Simulation summary

| compound | symmetry | system | method | remark | substitution energy E$_{sub}$ [eV] |
|---|---|---|---|---|---|
| C15 ScIr$_2$ | Fd-3m | Mg$_{Sc}$, 1 in every 8 substituted | PBEsol | - | 1.62 |
| rhombohedral indium gallium zinc oxide | R3m | Mg$_{Ga}$, 1 in every 4 substituted | r²SCAN | doubtful | 0.20 |
| orthorhombic Ca$_2$GaAl | Cmcm | In$_{Al}$, 1 in every 8 substituted | rev-vdW-DF2 | doubtful: it includes the strain energy of another functional's geometry | -0.09 |
| D022 NbAl3 | I4/mmm | As substituting for Nb, 1 in 9 | r²SCAN | - | 3.72 |